First-principles data

[transition-state theory on RPBE//r2SCAN+rVV10] Ge(100)-(2×1)-H with singly H-terminated dimer atoms, reaction Ge-H* + SiCl4 → Ge-Cl* + SiHCl3 (ligand's swap with surface hydrogen), 1.28 nm² cell (remark: not checked against measurements): log10 of the reaction rate per free site in s⁻¹ from the gas at 1 Torr and 100 °C = -27.9, log10 of the reaction rate per free site in s⁻¹ from the gas at 1 Torr and 200 °C = -21.7, log10 of the reaction rate per free site in s⁻¹ from the gas at 1 Torr and 300 °C = -17.6, log10 of the reaction rate per free site in s⁻¹ from the gas at 1 Torr and 400 °C = -14.7